Computed values

According to DFT (r2SCAN), Pt₂HfGe (platinum hafnium germanide) (Cmcm) has a Re(ε) at 633 nm of 15 and an Im(ε) at 633 nm of 20. At the DFT (r2SCAN) level, RuNb₃S₆ (ruthenium niobium sulfide) (P6₃22) shows a (ρλ)_max (worst transport axis) of 192 ×10⁻¹⁶ Ω m².